Calculated properties

reaction Ru(cymene)(chd)* → Ru(cyclo[C(CH(CH3)2)CHCHC(CH2)CHCH])(chd)* + H* on Ru(0001) precovered with 5.7 NH per nm², 1.59 nm² cell, chd: 1,3-cyclohexadiene, cymene: p-cymene | RPBE//rev-vdW-DF2 (remark: any barrier to entering the layer is left out) | energy of the transition state relative to the gas-phase reactant 2.33 eV